First-principles data

compound  space group  case  theory  remark  result
GaAl7O12  R-3  (01-12) surface, ending in half a plane of O over 4 O and 4 Al  r2SCAN meta-GGA  -  occupied surface-state energy relative to the VBM 2.29 eV; energy of the lowest unoccupied surface state below the CBM 1.67 eV; average surface stress (f_xx + f_yy)/2 (positive in tension) 1.6 N/m
Y3BiO3  C2/m, no. 12  (001) face, Y termination above O  r2SCAN meta-GGA  -  occupied surface-state energy relative to the VBM 0.23 eV; average surface stress (f_xx + f_yy)/2 (positive in tension) -0.2 N/m
NaLa2IrO6  P21/c  (11-3) surface, ending in O over 2 O  r2SCAN meta-GGA  -  occupied surface-state energy relative to the VBM 0.14 eV; average surface stress (f_xx + f_yy)/2 (positive in tension) 0.1 N/m
La3ScO6  R-3, no. 148  (01-12) face, O (out of LaO2) termination above LaO (out of LaO2) and La  r2SCAN meta-GGA  -  occupied surface-state energy relative to the VBM 0.61 eV; energy of the lowest unoccupied surface state below the CBM 0.53 eV; average surface stress (f_xx + f_yy)/2 (positive in tension) 0.6 N/m
beta-K2SO4-type dicesium zinc tetrachloride  -  (001) face, Cs termination above 2 Cl  r²SCAN+rVV10  -  occupied surface-state energy relative to the VBM 0.16 eV; average surface stress (f_xx + f_yy)/2 (positive in tension) 0.1 N/m
BaPr2ZnO5  I4/mcm, no. 140  (101) face, half a layer of O termination above Pr  r2SCAN meta-GGA  4f levels left out  occupied surface-state energy relative to the VBM 0.18 eV; energy of the lowest unoccupied surface state below the CBM 0.21 eV; average surface stress (f_xx + f_yy)/2 (positive in tension) 0.0 N/m
MgTeO4  P2/c  (11-1) surface, ending in O over O and O  r2SCAN meta-GGA  -  occupied surface-state energy relative to the VBM 0.39 eV; average surface stress (f_xx + f_yy)/2 (positive in tension) 1.8 N/m
SrCaO2  R-3m, no. 166  (10-14) face, SrCaO2 termination above SrCaO2  r2SCAN meta-GGA  -  occupied surface-state energy relative to the VBM 0.17 eV; energy of the lowest unoccupied surface state below the CBM 0.56 eV; average surface stress (f_xx + f_yy)/2 (positive in tension) 1.9 N/m
Y2MgSe4  Fd-3m, no. 227  (111) face, half a layer of Y termination above Mg  r²SCAN+rVV10  -  occupied surface-state energy relative to the VBM 0.44 eV; average surface stress (f_xx + f_yy)/2 (positive in tension) 0.1 N/m
Cs2Li3I5  C2/m, no. 12  (001) face, half a layer of I termination above I and Li  r²SCAN+rVV10  -  occupied surface-state energy relative to the VBM 0.51 eV; average surface stress (f_xx + f_yy)/2 (positive in tension) -0.1 N/m
trirutile magnesium bismuthate  -  (110) face, 3 O termination above Bi4Mg2O6  r2SCAN meta-GGA  -  occupied surface-state energy relative to the VBM 0.31 eV; average surface stress (f_xx + f_yy)/2 (positive in tension) 0.4 N/m
Tl3NbSe4  I-43m, no. 217  (100) face, 2 Se termination above Tl3Nb  r²SCAN+rVV10  -  occupied surface-state energy relative to the VBM 0.14 eV; average surface stress (f_xx + f_yy)/2 (positive in tension) 0.2 N/m
barium chromate(V)  C2, no. 5  (001) face, Ba termination above 3 O  r²SCAN+U  -  occupied surface-state energy relative to the VBM 0.28 eV; average surface stress (f_xx + f_yy)/2 (positive in tension) 0.6 N/m
Sr3Al4O9  P-1, no. 2  (001) face, Al termination above 3 O  r2SCAN meta-GGA  -  occupied surface-state energy relative to the VBM 0.71 eV; energy of the lowest unoccupied surface state below the CBM 0.20 eV; average surface stress (f_xx + f_yy)/2 (positive in tension) 0.7 N/m
Ba2UO2(PO4)2  C2/m, no. 12  (001) face, O termination above O and Ba  r2SCAN meta-GGA  -  occupied surface-state energy relative to the VBM 0.14 eV; average surface stress (f_xx + f_yy)/2 (positive in tension) 0.8 N/m
BaNi2(AsO4)2  R-3, no. 148  (01-15) face, O termination above O  r²SCAN+U  -  occupied surface-state energy relative to the VBM 0.31 eV; energy of the lowest unoccupied surface state below the CBM 0.67 eV; average surface stress (f_xx + f_yy)/2 (positive in tension) 0.5 N/m
B2CS  I-42d, no. 122  (102) face, B termination above B2C2S2  r2SCAN meta-GGA  -  occupied surface-state energy relative to the VBM 0.76 eV; energy of the lowest unoccupied surface state below the CBM 0.62 eV; average surface stress (f_xx + f_yy)/2 (positive in tension) 0.3 N/m
Gd2Ti4O11  C2/c, no. 15  (10-1) face, O termination above O and Gd  r2SCAN meta-GGA  -  occupied surface-state energy relative to the VBM 0.11 eV; average surface stress (f_xx + f_yy)/2 (positive in tension) -0.2 N/m
SiO2  P21/c  (100) surface, ending in O over Si  r2SCAN meta-GGA  -  occupied surface-state energy relative to the VBM 1.55 eV; energy of the lowest unoccupied surface state below the CBM 0.28 eV; average surface stress (f_xx + f_yy)/2 (positive in tension) 0.2 N/m
SrAg2MnV2O8  C2/c  (110) surface, ending in O (out of AgVO2) over O, AgO, V, AgVO (out of AgVO2) and O  r²SCAN+U  -  occupied surface-state energy relative to the VBM 0.28 eV; average surface stress (f_xx + f_yy)/2 (positive in tension) 0.9 N/m
C21H13CdNO4  P-1, no. 2  (1-10) face, O (out of O2H) termination above 2 H, CH, OH (out of O2H) and H  r²SCAN+rVV10  -  occupied surface-state energy relative to the VBM 0.58 eV; average surface stress (f_xx + f_yy)/2 (positive in tension) -0.3 N/m
Al2GeO5  Pnnm  (101) surface, ending in O over O and AlGe  r2SCAN meta-GGA  -  occupied surface-state energy relative to the VBM 0.22 eV; energy of the lowest unoccupied surface state below the CBM 0.11 eV; average surface stress (f_xx + f_yy)/2 (positive in tension) 0.4 N/m
barium rhenium hydride  P63/mmc, no. 194  (10-10) face, H termination above 4 H, Re and 2 H  r2SCAN meta-GGA  -  occupied surface-state energy relative to the VBM 0.38 eV; average surface stress (f_xx + f_yy)/2 (positive in tension) -0.1 N/m
KNaCuSi4O10  P-1, no. 2  (01-1) face, half a layer of O termination above Si, O, half a layer of O and O  r2SCAN meta-GGA  -  occupied surface-state energy relative to the VBM 0.24 eV; energy of the lowest unoccupied surface state below the CBM 0.74 eV; average surface stress (f_xx + f_yy)/2 (positive in tension) 0.6 N/m